DFT results

Pca2_1 HfO₂ (001) slab in vacuum (4 cation layers), P ∥ c, 2 H₂O(ads) per face and 1 H⁺ transferred (+ face → − face) per 26 Å² cell; PBEsol on r2SCAN+rVV10 geometries (remark: not checked against measurements; sensitive to the arrangement of H); electron potential energy in vacuum outside the positive polar surface minus that outside the negative one 0.52 eV
clean W(110) surface, tetrakis(dimethylamido)hafnium adsorbed on a full inhibitor layer of butanethiol (bound by BuSH → C4H9* + S* + ½ H2; 2.7 per nm²), A = 1.48 nm² per cell; optB88-vdW//r2SCAN+rVV10 (remark: not checked against measurements); E_ads of the molecule (negative = bound) -1.10 eV
wurtzite AlN alloyed with La at 8.33% of cation sites, with La filling contiguous (0001) planes in turn, σ = 0, Al₄₄La₄N₄₈ cell, uniform +P → layered hexagonal → −P switching; r2SCAN+rVV10; volume per cation at the transition state 21.36 Å3; c/a ratio at the transition state 1.292; computed electronic band gap (at the transition state) 2.4 eV
amorphous Ir35Si65, melt-quenched, atoms at rest; PBEsol + Kubo-Greenwood (remark: the same calculation in r2SCAN missed its lab check on glasses; the true value may be far higher, owing to localization; such Si-rich glasses come out far too low; a learned potential made the glass); electrical resistivity in the T → 0 limit 408 uOhm cm
a-InGaZnO₄ model prepared by cooling at 270 K/ps, Ga atom (neighbours O at 1.82, 1.86, 1.89 and 1.93 Å; nearest metal Zn at 3.27 Å; 2.43 Å from the defect) at interstitial H (charge +1; as a hydroxyl; nearest metals Ga at 2.4 Å, In at 2.6 Å, In at 2.8 Å, Zn at 2.9 Å and Ga at 3.1 Å); HSE06 on r2SCAN geometries (remark: such values missed their lab check; a learned potential made the glass); NQCC C_Q for Ga-71 17.0 MHz; η (EFG) 0.16
the aqueous oxidation of the Si-Si bond of Si(SiH3)3-SiH3 (a cluster model of silicon) by H2O2, 3 further explicit waters, etchant at 1 mol/L, multistep oxidation; LC-ωPBE-D3(BJ)/SMD//B3LYP-D4 (remark: this method missed its lab check; in ωB97M-V/SMD it lies below a neighboring minimum, so is no barrier from that side); free energy of activation from the separated reactants to the first transition state at 25 °C (Si–O bond formation with 2 hydrogen transfers) 104.6 kJ mol⁻¹
isolated W atom on defective free-standing ML InSe (one V_Se, upper face), adsorbed state reached from the upper face, periodic substrate layer of 63 atoms; HSE06+rVV10 on r2SCAN+rVV10 geometries; E_HOMO vs. vacuum level on the side with the atom -5.72 eV; lowest unoccupied level relative to vacuum on the atom side -4.43 eV
normal In-O bond near the interface of a-Al₂O₃ on a-In₃GaZn₂O₈, 3.3 Å into the amorphous In3GaZn2O8 from interface 2, total charge 0, reaction: In-O + H2O → In-OH + H-O; r2SCAN+rVV10 (remark: one path at one site in one model; an end point may not be fully relaxed; not checked against measurements); E_IS relative to neutral site + H₂O(g) -0.04 eV; energy of the transition state with respect to the neutral site plus free H₂O 0.32 eV; relative energy of the final state (zero: separated neutral site and H₂O gas molecule) -0.38 eV
AlN(0001) with 75% of the surface Al atoms terminated by NH₂ and 25% by NH₃, after replacement of 3.0 NH₂/nm² with Br, surface area of 1.00 nm² per cell; r2SCAN+rVV10 (remark: a rebuilt layer, which a real surface needn't reach; the polar slab has an unscreened field); mean Bader charge on the unmodified surface, lifted Al bonded to 1 added Br 2.50 e; mean Bader charge on the modified surface, lifted Al bonded to 1 added Br 2.48 e
isolated system of one neutral rubidium atom and one neutral tin atom, lowest potential curve found, separated-atom asymptote set to zero; scalar-relativistic PBE0 (remark: not checked against measurements); energy relative to the separated atoms at R = 1.3 Å 71.24 eV; energy relative to the separated atoms at R = 1.4 Å 49.71 eV; energy relative to the separated atoms at R = 1.5 Å 34.82 eV; energy relative to the separated atoms at R = 1.6 Å 24.46 eV; energy relative to the separated atoms at R = 1.8 Å 12.18 eV; energy relative to the separated atoms at R = 2 Å 6.092 eV
gaseous BiCl3, name: bismuth trichloride; ωB97M-V//ωB97X-D3(BJ) (remark: not checked against measurements); vertical IE 10.86 eV; adiabatic ionisation energy 10.52 eV; VEA 1.41 eV; adiabatic electron affinity (AEA) 2.35 eV; anion vertical detachment energy 3.97 eV
4H-carborundum [P6₃mc], Ir dopant on a Si site (Ir_Si), lowest-energy configuration for each charge state; HSE06 (remark: its two charges lie on unlike sites or axes; not checked against measurements); transition level ε(1+/0) measured from the VBM 1.75 eV; pressure coefficient of the (+1/0) charge transition level with respect to the valence band edge 3 meV/GPa; pressure coefficient of the energy separation from the (+1/0) level up to the CBM 0 meV/GPa
Cu_Sc at the Σ11 (113)[11̄0] symmetric tilt boundary in L1_2-ordered Al₃Sc, one impurity atom per 1.11 nm²; PBEsol (remark: not checked against measurements); Rice-Wang change in work of separation per solute atom, solute at its most stable site on either fracture surface (negative if embrittling) -0.26 eV
isolated system of one neutral beryllium atom and one neutral krypton atom, lowest potential curve found, separated-atom asymptote set to zero; scalar-relativistic CCSD(T) (remark: not checked against measurements); energy relative to the separated atoms at R = 0.35 Å 902.1 eV; energy relative to the separated atoms at R = 0.4 Å 655.6 eV; energy relative to the separated atoms at R = 0.45 Å 480.6 eV; energy relative to the separated atoms at R = 0.5 Å 358.2 eV; energy relative to the separated atoms at R = 0.6 Å 211.3 eV; energy relative to the separated atoms at R = 0.7 Å 134.3 eV
surface reaction CH₃N* → CH₃* + N* on the Ni-terminated δ-Ni₂Si(100) surface (axes b < a < c); optB88-vdW//rev-vdW-DF2 (remark: the same calculation in rev-vdW-DF2 missed its lab check); forward barrier E_a,fwd, referenced to the adsorbed reactant 1.48 eV
F-covered Si₀.₅Ge₀.₅(100) surface (2×1, 1 F on each dimer atom), etch step (*Ge)(*Si)SiF2 + HF(g) → (*Ge)SiF3 + *SiH (HF breaking the Si-Si back bond; once the site has reacted with 1 F2), at the Si that starts bonded to F at 1.59, F at 1.59, Si at 2.34 and Ge at 2.38 Å, whose 2.34 Å bond breaks, 1.22 nm² cell; r2SCAN+rVV10 (remark: one random arrangement of the alloy); outward dipole moment of the cell at the TS relative to the unreacted surface 0.02 e Å; Hirshfeld partial charge on the reacting fluorine in the transition state -0.05 e; Hirshfeld partial charge on the reacting hydrogen in the transition state 0.08 e; change Δp in the outward component of the cell's electric dipole moment from the starting surface to the final state with products adsorbed -0.01 e Å
gaseous Ru(allyl)I(CO)3, name: (allyl)tricarbonyliodoruthenium; ωB97M-V//ωB97X-D3(BJ) (remark: not checked against measurements; probably a little low, as the bonds to iodine come out too short); VEA 0.10 eV; anion VDE (rearranged anion structure) 2.72 eV
isolated system of one neutral cadmium atom and one neutral hafnium atom, lowest-energy electronic solution found, classical scattering integral over the repulsive part of the pair potential, energy as E_CM; scalar-relativistic r2SCAN (remark: not checked against measurements); transport cross-section σ_tr at E = 100 eV 5.26 Å²; transport cross-section σ_tr at E = 300 eV 3.39 Å²; transport cross-section σ_tr at E = 1000 eV 1.98 Å²; transport cross-section σ_tr at E = 3000 eV 1.12 Å²
vapor-phase Nb(NH₂)₂ splitting into neutral Nb(NH₂) and NH₂ fragments; PBE0-D3(BJ)//ωB97X-D3(BJ) (remark: not checked against measurements); bond dissociation energy (BDE) at 0 K 3.87 eV
dicobalt hexacarbonyl tert-butylacetylene adsorbed on bare C54-TiSi2(001), adsorbed without dissociation, 0.64/nm²; r2SCAN+rVV10 (remark: partly dissociated, with a bond stretched by over 18%; the thin slab distorts; the surface is metastable, as it has a lower form); shortest bond from adsorbate Co to surface Si 2.35 angstrom; shortest bond from adsorbate C to surface Ti 2.04 angstrom; shortest bond from adsorbate C to surface Si 1.91 angstrom; shortest bond from adsorbate H to surface Ti 2.07 angstrom; shortest bond from adsorbate O to surface Ti 1.91 angstrom; largest change in cobalt-cobalt bond length on adsorption 0.744 angstrom
β-trisilicon tetranitride, interstitial Ir atom (Irᵢ), spin-polarized, total moment 0 μB at charge state +3 and 1 μB at charge state +2; HISS (remark: the carrier changes its orbital on the way; such barriers missed their lab check, and real ones can be far lower); hole capture barrier E_b (classical, CCD, initial charge state q = +2) 0.03 eV; Marcus hole-capture barrier, q = +2 0.03 eV
YPt2Sn [P63/mmc], r2SCAN structure; PBEsol; a-axis ρ₀λ figure of merit in the constant-mean-free-path approximation 11.9 ×10⁻¹⁶ Ω m²; (ρ₀λ)_c, constant mean free path 25.0 ×10⁻¹⁶ Ω m²; ρλ (constant λ, from direction-averaged σ) 14.4 ×10⁻¹⁶ Ω m²
hydroxylated monoclinic ZrO₂(1̄11) surface (4.5 bridging OH/nm²), C atom (in C2H7NOZr; bonded to 3 H and N; one of 2 alike) of the adsorbed product of the step (O)2Zr(NMe2)2* + H2O → (O)2Zr(NMe2)(OH)* + HNMe2 (earlier: Zr(NMe2)4 binds at O-H and loses NMe2 as HNMe2, then the grafted group loses NMe2 as HNMe2 to another O-H), surface concentration Γ = 0.75 nm⁻²; r2SCAN on r2SCAN+rVV10 geometries (remark: the product may have lower forms); Bader charge on C in the ground state 0.29 e; C Bader charge (core-hole state, incl. hole charge) -0.80 e; Bader electrons gained by the adsorbate upon core-hole creation (overestimates the charge transfer) 0.18; initial-state ΔBE(C 1s) range across like atoms (max − min) 0.17 eV
a single Cu adatom on Ru(0001) under 1.5% of biaxial tension; r2SCAN+rVV10 (remark: not checked against measurements); minimum activation energy for surface diffusion by hopping 0.137 eV